First-principles data

amorphous Si3N4 with 4.3 F and 4.3 NH per nm², Zr atom (bonded to 4 Cl, and to N of the surface) of intact adsorbed ZrCl4, coverage 0.86 per nm²; HSE06 ΔSCF on r2SCAN+rVV10 geometries (remark: not checked against measurements; one small patch, and a learned potential made the glass; the surface is metastable, as it has a lower form; less sure for a transition metal in a compound); Zr 3d5/2 chemical shift referenced to the zirconium atom bonded to 4 Cl in the free ZrCl₄ molecule -1.90 eV
hydroxylated monoclinic ZrO2(-111), with 2.3 terminal OH, 2.3 bridging OH and 2.3 H2O per nm², surface Zr atom (bonded to 6 O, and to N of the adsorbate; 1.9 Å below the adsorbate-free surface's top heavy atom) beside the adsorbed product of the step O-H* + Hf(NEtMe)4 → O-Hf(NEtMe)3* + HNEtMe, coverage 0.75 per nm²; PBEsol ΔSCF on r2SCAN+rVV10 geometries (remark: its lab check passed, but had no case like this; the product may have lower forms; less sure for a transition metal in a compound); Zr 3d5/2 chemical shift referenced to the substrate's own Zr 3d5/2 line -0.02 eV